{"compound": "AlN(0001) with a 3:4 ratio of adsorbed F to top-layer Al", "system": "surface Al atom (bonded to F and 3 N; 1.7 Å below the adsorbate-free surface's top heavy atom) beside intact adsorbed GaMe3, coverage 1.00 per nm²", "method": "r2SCAN+rVV10", "remark": "the slab has an unscreened polarization field; at best metastable, as a reacted form is lower; a bond of the surface opens", "bond length Al-F [Å]": 1.66, "shortest bond length Al-N [Å]": 1.89, "longest bond length Al-N [Å]": 1.91}